Simulation summary

- RbSnInBr4Cl2 (C2), under biaxial strain of -0.8% in the (001) plane: r²SCAN mean high-frequency relative permittivity 3.167, static refractive index n(0) averaged over directions 1.780